Relaxed structures from a DFT study of a vacancy of Ge next to interstitial H in GeO2 (P42/mnm)

They can include metastable forms, forms that only their symmetry keeps from distorting, and reference structures, such as a clean host or a free molecule. Many lattices were held, and may come from another functional. Learned potentials proposed many of the starting structures, and made any amorphous part.

A supercell with the defect (27 Ge, 1 H and 56 O atoms, charge -3), relaxed in r2SCAN:
84
Lattice="-4.4116 0 8.6103 -8.8233 -4.4116 0 4.4116 -8.8233 -2.8701" pbc="T T T"
Ge 2.15 -6.675 -1.51
O -5.247 -12.378 -1.445
Ge -2.18 -11.02 -1.445
O -3.546 -9.673 -1.445
O 0.827 -9.727 -1.399
O -0.887 -7.987 -1.397
Ge -2.207 -6.628 -1.381
O 0.842 -5.265 -1.444
O -5.769 -10.191 -0.062
O -1.367 -10.158 0.005
Ge -4.41 -8.823 -0.006
Ge 0.002 -8.823 0.026
O -7.473 -7.484 -0.017
O -3.071 -7.473 0.025
O 1.359 -7.492 0.017
O -5.756 -5.767 0.012
O -1.365 -5.755 0.026
Ge -4.411 -4.417 0.023
Ge -0.019 -4.424 -0.022
O -3.058 -3.074 0
O -1.365 -1.352 0.002
O -5.247 -12.371 1.425
Ge -6.597 -11.003 1.412
Ge -2.223 -11.024 1.431
O -3.603 -9.743 1.403
O -5.324 -8.006 1.405
O -0.833 -7.97 1.448
Ge -6.638 -6.643 1.434
O -7.976 -5.277 1.411
O -3.569 -5.255 1.448
O 0.896 -5.242 1.398
O -0.825 -3.505 1.402
Ge -2.207 -2.205 1.436
O -5.253 -3.548 1.458
Ge -2.208 -6.62 1.602
O -3.105 -7.531 2.808
O -1.309 -5.706 2.841
Ge -0.049 -4.463 2.844
O -7.471 -3.068 2.846
O -7.427 -11.874 2.857
O -5.739 -10.156 2.859
O -1.375 -10.167 2.868
Ge -4.354 -8.762 2.865
Ge -0.014 -8.785 2.913
O -7.495 -7.485 2.872
O -5.794 -5.769 2.86
Ge -8.814 -4.408 2.85
Ge -4.391 -4.444 2.915
O -3.042 -3.056 2.872
O -1.348 -1.334 2.872
Ge -6.598 -11 4.297
O -7.944 -9.663 4.305
O -3.584 -9.709 4.312
O -5.293 -7.981 4.312
O -0.779 -7.994 4.315
O -9.654 -7.94 4.305
Ge -6.606 -6.638 4.31
O -7.964 -5.269 4.299
O -3.619 -5.222 4.318
O -5.321 -3.508 4.301
Ge -2.204 -2.212 4.309
O -3.558 -0.867 4.333
H -1.621 -6.019 4.867
O -7.428 -11.883 5.741
O -5.74 -10.154 5.743
Ge -8.802 -8.807 5.728
Ge -0.009 -8.802 5.698
O -10.151 -5.756 5.734
Ge -8.818 -4.411 5.742
Ge -4.412 -4.432 5.703
O -7.488 -3.068 5.748
O -3.042 -3.062 5.741
Ge -4.351 -8.762 5.753
O -7.477 -7.469 5.755
O -3.091 -7.523 5.811
O -5.801 -5.763 5.763
O -1.323 -5.72 5.76
O -9.665 -7.953 7.168
Ge -11.023 -6.62 7.174
O -7.979 -5.273 7.188
O -9.672 -3.555 7.183
O -5.271 -3.547 7.152
Ge -6.628 -2.183 7.173
O -3.506 -0.9 7.172

A supercell with the defect (27 Ge, 1 H and 56 O atoms, charge -3), relaxed in HSE06:
84
Lattice="-4.4116 0 8.6103 -8.8233 -4.4116 0 4.4116 -8.8233 -2.8701" pbc="T T T"
Ge 2.15 -6.674 -1.501
O -5.243 -12.383 -1.443
Ge -2.18 -11.019 -1.446
O -3.547 -9.669 -1.445
O 0.825 -9.724 -1.397
O -0.886 -7.989 -1.396
Ge -2.207 -6.629 -1.384
O 0.837 -5.262 -1.444
O -5.772 -10.193 -0.058
O -1.37 -10.16 0.004
Ge -4.408 -8.821 -0.007
Ge 0.002 -8.823 0.026
O -7.469 -7.482 -0.017
O -3.069 -7.47 0.019
O 1.36 -7.491 0.022
O -5.758 -5.769 0.011
O -1.366 -5.758 0.02
Ge -4.412 -4.417 0.021
Ge -0.02 -4.425 -0.022
O -3.057 -3.07 -0.001
O -1.368 -1.356 0.002
O -5.244 -12.373 1.425
Ge -6.597 -11.002 1.415
Ge -2.224 -11.024 1.431
O -3.604 -9.74 1.401
O -5.322 -8.009 1.402
O -0.829 -7.976 1.449
Ge -6.637 -6.645 1.433
O -7.978 -5.276 1.412
O -3.574 -5.25 1.446
O 0.895 -5.239 1.397
O -0.823 -3.506 1.4
Ge -2.207 -2.204 1.435
O -5.252 -3.548 1.456
Ge -2.207 -6.618 1.597
O -3.11 -7.532 2.785
O -1.306 -5.702 2.82
Ge -0.052 -4.464 2.841
O -7.471 -3.065 2.845
O -7.424 -11.872 2.858
O -5.743 -10.157 2.861
O -1.379 -10.171 2.869
Ge -4.352 -8.76 2.863
Ge -0.011 -8.789 2.912
O -7.49 -7.483 2.871
O -5.797 -5.771 2.858
Ge -8.813 -4.408 2.851
Ge -4.394 -4.439 2.913
O -3.038 -3.052 2.871
O -1.349 -1.337 2.872
Ge -6.599 -10.999 4.297
O -7.95 -9.663 4.304
O -3.584 -9.701 4.312
O -5.286 -7.978 4.312
O -0.764 -8.007 4.315
O -9.653 -7.945 4.305
Ge -6.605 -6.638 4.308
O -7.966 -5.265 4.299
O -3.633 -5.207 4.317
O -5.325 -3.506 4.3
Ge -2.203 -2.213 4.309
O -3.56 -0.866 4.332
H -1.619 -6.022 4.887
O -7.425 -11.88 5.742
O -5.744 -10.155 5.742
Ge -8.801 -8.805 5.728
Ge -0.005 -8.805 5.701
O -10.152 -5.759 5.733
Ge -8.818 -4.41 5.741
Ge -4.417 -4.43 5.704
O -7.489 -3.064 5.748
O -3.038 -3.059 5.74
Ge -4.349 -8.759 5.755
O -7.474 -7.468 5.752
O -3.094 -7.524 5.832
O -5.804 -5.766 5.762
O -1.32 -5.72 5.773
O -9.662 -7.953 7.168
Ge -11.023 -6.62 7.173
O -7.982 -5.27 7.187
O -9.669 -3.557 7.182
O -5.269 -3.549 7.152
Ge -6.631 -2.181 7.173
O -3.504 -0.903 7.173

A supercell with the defect (27 Ge, 1 H and 56 O atoms, charge -3), relaxed in PBEsol:
84
Lattice="-4.4116 0 8.6103 -8.8233 -4.4116 0 4.4116 -8.8233 -2.8701" pbc="T T T"
Ge 2.151 -6.674 -1.521
O -5.241 -12.37 -1.447
Ge -2.178 -11.018 -1.446
O -3.55 -9.678 -1.445
O 0.821 -9.73 -1.4
O -0.881 -7.981 -1.397
Ge -2.209 -6.629 -1.378
O 0.836 -5.271 -1.446
O -5.774 -10.186 -0.067
O -1.371 -10.151 0.006
Ge -4.409 -8.823 -0.007
Ge 0.005 -8.821 0.027
O -7.47 -7.489 -0.017
O -3.067 -7.476 0.031
O 1.365 -7.496 0.013
O -5.761 -5.764 0.013
O -1.371 -5.753 0.033
Ge -4.413 -4.416 0.023
Ge -0.021 -4.426 -0.022
O -3.052 -3.079 0.001
O -1.369 -1.347 0.002
O -5.241 -12.367 1.424
Ge -6.594 -11.002 1.409
Ge -2.222 -11.023 1.431
O -3.609 -9.747 1.404
O -5.321 -8.004 1.406
Ge -6.64 -6.643 1.436
O -7.981 -5.279 1.41
O 0.89 -5.247 1.399
O -0.821 -3.502 1.404
Ge -2.207 -2.203 1.436
O -0.828 -7.962 1.451
O -3.572 -5.261 1.45
O -5.247 -3.545 1.46
Ge -2.208 -6.619 1.61
O -3.094 -7.53 2.83
Ge -0.054 -4.465 2.845
Ge -8.812 -4.407 2.85
O -7.465 -3.07 2.845
O -7.421 -11.877 2.856
O -5.74 -10.151 2.856
O -1.38 -10.16 2.869
Ge -4.35 -8.759 2.865
Ge -0.014 -8.782 2.916
O -7.494 -7.488 2.872
O -5.799 -5.765 2.862
O -1.322 -5.707 2.869
Ge -4.389 -4.446 2.918
O -3.037 -3.06 2.873
O -1.354 -1.328 2.872
Ge -6.595 -10.997 4.295
O -7.943 -9.662 4.304
O -3.594 -9.717 4.312
O -5.293 -7.982 4.313
O -0.782 -7.98 4.315
O -9.646 -7.93 4.305
Ge -6.608 -6.64 4.312
O -7.967 -5.272 4.299
O -3.617 -5.237 4.319
O -5.314 -3.505 4.301
Ge -2.204 -2.21 4.31
O -3.564 -0.869 4.335
H -1.623 -6.014 4.827
O -7.421 -11.886 5.739
O -5.742 -10.148 5.744
Ge -8.806 -8.81 5.728
Ge -0.01 -8.796 5.696
O -10.156 -5.751 5.735
O -1.33 -5.718 5.743
Ge -8.817 -4.41 5.742
Ge -4.412 -4.436 5.701
O -7.482 -3.072 5.748
O -3.037 -3.068 5.741
Ge -4.347 -8.758 5.754
O -7.474 -7.472 5.758
O -3.078 -7.523 5.788
O -5.807 -5.76 5.765
O -9.661 -7.948 7.168
Ge -11.024 -6.621 7.175
O -7.985 -5.278 7.19
O -9.667 -3.551 7.183
O -5.266 -3.545 7.152
Ge -6.628 -2.183 7.173
O -3.514 -0.903 7.173

A supercell with the defect (27 Ge, 1 H and 56 O atoms, charge -3), relaxed in RPBE:
84
Lattice="-4.4116 0 8.6103 -8.8233 -4.4116 0 4.4116 -8.8233 -2.8701" pbc="T T T"
Ge 2.148 -6.677 -1.528
O -5.242 -12.362 -1.447
Ge -2.176 -11.02 -1.447
O -3.551 -9.684 -1.447
O 0.823 -9.734 -1.401
O -0.877 -7.974 -1.398
Ge -2.208 -6.629 -1.374
O 0.838 -5.279 -1.446
O -5.774 -10.182 -0.071
O -1.37 -10.146 0.005
Ge -4.41 -8.824 -0.007
Ge 0.005 -8.821 0.027
O -7.472 -7.494 -0.017
O -3.066 -7.482 0.036
O 1.365 -7.501 0.009
O -5.763 -5.759 0.013
O -1.371 -5.748 0.038
Ge -4.413 -4.416 0.024
Ge -0.023 -4.427 -0.022
O -3.05 -3.086 0
O -1.369 -1.341 0.002
O -5.241 -12.362 1.423
Ge -6.592 -11.001 1.406
Ge -2.218 -11.024 1.431
O -3.607 -9.751 1.405
O -5.319 -7.997 1.408
O -0.829 -7.954 1.449
Ge -6.643 -6.642 1.436
O -7.983 -5.281 1.407
O -3.572 -5.27 1.45
O 0.888 -5.253 1.4
O -0.822 -3.497 1.405
Ge -2.207 -2.204 1.436
O -5.245 -3.543 1.462
Ge -2.209 -6.621 1.619
Ge -0.056 -4.466 2.846
Ge -8.812 -4.408 2.849
O -7.463 -3.076 2.846
O -7.421 -11.881 2.855
O -1.378 -10.155 2.868
O -5.738 -10.147 2.854
Ge -4.347 -8.758 2.866
Ge -0.019 -8.774 2.918
O -7.496 -7.491 2.872
O -3.087 -7.53 2.852
O -5.799 -5.761 2.862
O -1.327 -5.704 2.884
Ge -4.383 -4.454 2.921
O -3.037 -3.067 2.874
O -1.356 -1.321 2.871
Ge -6.593 -10.995 4.294
O -7.941 -9.664 4.304
O -3.596 -9.728 4.311
O -5.297 -7.981 4.313
O -0.796 -7.964 4.314
O -9.645 -7.921 4.305
Ge -6.609 -6.64 4.313
O -7.968 -5.277 4.299
O -3.606 -5.257 4.319
O -5.306 -3.505 4.301
Ge -2.206 -2.208 4.31
O -3.566 -0.872 4.336
H -1.621 -6.003 4.827
O -7.421 -11.891 5.737
O -5.74 -10.144 5.744
Ge -8.806 -8.809 5.727
Ge -0.016 -8.789 5.692
O -10.159 -5.745 5.736
O -1.333 -5.714 5.733
Ge -8.817 -4.411 5.741
Ge -4.407 -4.443 5.698
O -7.478 -3.08 5.746
O -3.038 -3.074 5.741
Ge -4.345 -8.758 5.751
O -7.475 -7.475 5.761
O -3.072 -7.525 5.768
O -5.806 -5.756 5.766
O -5.264 -3.542 7.15
O -9.663 -7.945 7.168
Ge -11.026 -6.619 7.174
O -7.985 -5.283 7.191
O -9.666 -3.546 7.182
Ge -6.625 -2.185 7.173
O -3.52 -0.903 7.172
